Computed values

## PdMgEu in #62
DFT-r2SCAN results
largest atomic moment: 6.82 μB
magnetisation: 1.18 T
size of the spin polarisation at Fermi level: 42 %
lead of parallel spins over the best other order: 2 meV per magnetic atom